First-principles data

Crystal & Space group & Theory & Result \\
\hline
Ni2Te3Se & C2/m & r2SCAN+rVV10 & mean Ni Bader volume 12.0 Å³; mean Te Bader volume 27.0 Å³; mean Se Bader volume 24.0 Å³ \\
Ca₂MnB₂O₆ & C2/m & r2SCAN+U & mean Ca Bader volume 11.7 Å³; mean Mn Bader volume 9.5 Å³; mean B Bader volume 1.5 Å³; mean O Bader volume 13.8 Å³ \\